Calculated properties

Si(100)-(2×1), with one Cl on each dimer atom, one impact of a neutral 15 eV Ar atom, incident along the normal, aimed at a point 0.1 Å from the middle of the widest gap between the top atoms, on a line that passes 1.90 Å from Si 1.2 Å below the top and 0.15 Å from Si 2.5 Å below the top, slab at 0 K, depths below the host's highest atom, negative above it by r²SCAN molecular dynamics (remark: one trajectory, not a mean) → shortest projectile–atom distance in the 48.4 fs snapshot 2.78 Å, shortest projectile–atom distance in the 56.6 fs snapshot 2.42 Å, shortest projectile–atom distance in the 71.4 fs snapshot 1.88 Å, shortest projectile–atom distance in the 146.4 fs snapshot 3.04 Å, shortest projectile–atom distance in the 314.4 fs snapshot 2.47 Å, shortest projectile–atom distance in the 434.4 fs snapshot 3.23 Å
bare (100) face of W, one impact of a neutral 25 eV He atom, incidence: normal, impact parameters: 0.46 Å (first-layer W) and 1.80 Å (W, 1.5 Å deep), slab temperature: 0 K, depth origin: topmost host atom, positive downward by r²SCAN molecular dynamics (remark: one trajectory, not a mean) → shortest projectile–atom distance in the 13 fs snapshot 2.21 Å, shortest projectile–atom distance in the 16.9 fs snapshot 2.63 Å, shortest projectile–atom distance in the 20.8 fs snapshot 2.76 Å, shortest projectile–atom distance in the 22.7 fs snapshot 3.05 Å, shortest projectile–atom distance in the 26.6 fs snapshot 3.89 Å
bare (111) face of Pt, one impact of a neutral 6.8 eV Xe atom, 30° off normal, 0 K slab, initial line of flight 0.92 and 1.86 Å from two Pt atoms of the top layer, depth z positive into the slab from the outermost host atom by r²SCAN molecular dynamics (remark: one trajectory, not a mean) → shortest projectile–atom distance in the 1.3 fs snapshot 4.43 Å, shortest projectile–atom distance in the 24.1 fs snapshot 3.81 Å, shortest projectile–atom distance in the 44.5 fs snapshot 3.27 Å, shortest projectile–atom distance in the 65.2 fs snapshot 2.79 Å, shortest projectile–atom distance in the 86.9 fs snapshot 2.42 Å, shortest projectile–atom distance in the 113.9 fs snapshot 2.18 Å
bare monoclinic HfO<sub>2</sub>(-111) slab, one impact of a neutral 5 eV Cl atom, incident along the normal, aimed at a point 0.1 Å from the highest Hf atom, on a line that passes 1.69 Å from O at the top and 0.10 Å from Hf 0.9 Å below the top, slab at 0 K, depths below the host's highest atom, negative above it by r²SCAN molecular dynamics (remark: one trajectory, not a mean) → shortest projectile–atom distance in the 1.3 fs snapshot 3.92 Å, shortest projectile–atom distance in the 13.2 fs snapshot 3.36 Å, shortest projectile–atom distance in the 24.9 fs snapshot 2.81 Å, shortest projectile–atom distance in the 36.2 fs snapshot 2.32 Å, shortest projectile–atom distance in the 51 fs snapshot 1.87 Å, shortest projectile–atom distance in the 53.2 fs snapshot 1.86 Å